Computed values

Formula  Symmetry  System  Method  Remark  Result
Cd4S2TeSe  P-4m2, No. 115  1 + 1 superlattice  Stillinger-Weber (force field)  -  modulus of rigidity (Hill average) 30.52 GPa; Young's modulus (Voigt–Reuss–Hill average) 76.85 GPa; single-crystal elastic constant C11 91.83 GPa; single-crystal elastic constant C12 27.67 GPa; single-crystal elastic constant C13 37.74 GPa; single-crystal elastic constant C33 88.56 GPa
Hf-Zr-Al-Sn compound Hf3Zr3AlSn  R3, No. 146  1 + 1 superlattice  rev-vdW-DF2  doubtful: it includes the strain energy of another functional's geometry  ΔE_f -0.25 eV per atom